{"formula": "Ta2N", "sg": "P-31m", "case": "Cl trapped at a vacancy of Ta, Cl next to 5 Ta and 4 N", "xc": "r2SCAN+rVV10 on rescaled r2SCAN geometries", "remark": "not checked against measurements; the lowest interstitial has a host atom off its site, which may take a high barrier to reach", "ZPE-uncorrected E_bind(Cl_i–vacancy) with attraction taken as positive [eV]": 4.88, "trapping energy of interstitial chlorine at the vacancy (positive if trapping is favourable, including r2SCAN zero-point energy) [eV]": 4.90}
{"formula": "hexagonal TaN (tantalum(III) nitride)", "sg": "P-62m", "case": "Cl at a vacancy trap on the Ta sublattice, energetically most favorable Ta site, Cl adjacent to 1 Ta and 6 N", "xc": "PBEsol on rescaled r2SCAN geometries", "remark": "not checked against measurements; the small cell strains the interstitial, raising its energy; includes the vacancy's move to another kind of site", "ZPE-uncorrected E_bind(Cl_i–vacancy) with attraction taken as positive [eV]": 3.88, "trapping energy of interstitial chlorine at the vacancy (positive if trapping is favourable, including r2SCAN zero-point energy) [eV]": 3.90}
{"formula": "cubic AlIr", "sg": "Pm-3m", "case": "Cl at a vacancy trap on the Ir sublattice, Cl with 8 Al and 1 Ir neighbors", "xc": "PBEsol on rescaled r2SCAN geometries", "remark": "not checked against measurements; the real crystal is probably full of vacancies, unlike this ideal one; the small cell strains the interstitial, raising its energy", "ZPE-uncorrected E_bind(Cl_i–vacancy) with attraction taken as positive [eV]": 4.57, "trapping energy of interstitial chlorine at the vacancy (positive if trapping is favourable, including r2SCAN zero-point energy) [eV]": 4.61}
{"formula": "cubic Al3Sc (scandium trialuminide)", "sg": "Pm-3m", "case": "Cl at a vacancy trap on the Sc sublattice, Cl coordinated by 12 Al", "xc": "PBEsol on rescaled r2SCAN geometries", "remark": "not checked against measurements", "ZPE-uncorrected E_bind(Cl_i–vacancy) with attraction taken as positive [eV]": 2.92, "trapping energy of interstitial chlorine at the vacancy (positive if trapping is favourable, including r2SCAN zero-point energy) [eV]": 2.93}
{"formula": "TiAl3", "sg": "I4/mmm", "case": "Cl trapped at a vacancy of Ti, Cl next to 3 Ti and 9 Al, one Al atom moved from its own site to a site of Ti", "xc": "r2SCAN+rVV10 on rescaled r2SCAN geometries", "remark": "not checked against measurements", "ZPE-uncorrected E_bind(Cl_i–vacancy) with attraction taken as positive [eV]": 3.38, "trapping energy of interstitial chlorine at the vacancy (positive if trapping is favourable, including r2SCAN zero-point energy) [eV]": 3.40}
{"formula": "NiSi", "sg": "Pnma", "case": "Cl trapped at a vacancy of Ni, Cl next to 5 Ni and 1 Si, one Si atom moved from its own site to a site of Ni", "xc": "PBEsol on rescaled r2SCAN geometries", "remark": "not checked against measurements; the small cell strains the interstitial, raising its energy", "ZPE-uncorrected E_bind(Cl_i–vacancy) with attraction taken as positive [eV]": 2.04, "trapping energy of interstitial chlorine at the vacancy (positive if trapping is favourable, including r2SCAN zero-point energy) [eV]": 2.03}
{"formula": "cubic TaC (tantalum(IV) carbide)", "sg": "Fm-3m", "case": "Cl at a vacancy trap on the C sublattice, Cl with 6 Ta and 12 C neighbors", "xc": "RPBE on rescaled r2SCAN geometries", "remark": "not checked against measurements; the small cell strains the interstitial, raising its energy", "ZPE-uncorrected E_bind(Cl_i–vacancy) with attraction taken as positive [eV]": 5.19, "trapping energy of interstitial chlorine at the vacancy (positive if trapping is favourable, including r2SCAN zero-point energy) [eV]": 5.19}
{"formula": "tetragonal CuAl2 (copper dialuminide)", "sg": "I4/mcm", "case": "Cl at a vacancy trap on the Al sublattice, Cl with 4 Al and 2 Cu neighbors", "xc": "RPBE on rescaled r2SCAN geometries", "remark": "not checked against measurements", "ZPE-uncorrected E_bind(Cl_i–vacancy) with attraction taken as positive [eV]": 1.42, "trapping energy of interstitial chlorine at the vacancy (positive if trapping is favourable, including r2SCAN zero-point energy) [eV]": 1.43}
{"formula": "Ta", "sg": "Im-3m", "case": "Cl trapped at a vacancy, Cl next to 5 Ta", "xc": "RPBE on rescaled r2SCAN geometries", "remark": "not checked against measurements", "ZPE-uncorrected E_bind(Cl_i–vacancy) with attraction taken as positive [eV]": 3.10, "trapping energy of interstitial chlorine at the vacancy (positive if trapping is favourable, including r2SCAN zero-point energy) [eV]": 3.13}
{"formula": "PtAl2", "sg": "Fm-3m", "case": "Cl trapped at a vacancy of Al, Cl next to 4 Pt and 6 Al", "xc": "DFT (r2SCAN)", "remark": "not checked against measurements; a lower, broken-up form of the interstitial isn't counted", "ZPE-uncorrected E_bind(Cl_i–vacancy) with attraction taken as positive [eV]": 2.60, "E_b of interstitial Cl to the vacancy (with ZPE, E_b > 0 for attraction) [eV]": 2.60}
{"formula": "cubic Ni3Al (trinickel aluminide)", "sg": "Pm-3m", "case": "Cl at a vacancy trap on the Ni sublattice, Cl with 4 Ni and 4 Al neighbors", "xc": "DFT (r2SCAN)", "remark": "not checked against measurements; run without spin, though r2SCAN would give the crystal moments; the small cell strains the interstitial, raising its energy", "ZPE-uncorrected E_bind(Cl_i–vacancy) with attraction taken as positive [eV]": 3.55, "E_b of interstitial Cl to the vacancy (with ZPE, E_b > 0 for attraction) [eV]": 3.58}
{"formula": "ScAl", "sg": "Pm-3m", "case": "Cl trapped at a vacancy of Sc, Cl next to 1 Al and 4 Sc, one Al atom moved from its own site to a site of Sc", "xc": "DFT (r2SCAN)", "remark": "not checked against measurements", "ZPE-uncorrected E_bind(Cl_i–vacancy) with attraction taken as positive [eV]": 1.10, "E_b of interstitial Cl to the vacancy (with ZPE, E_b > 0 for attraction) [eV]": 1.11}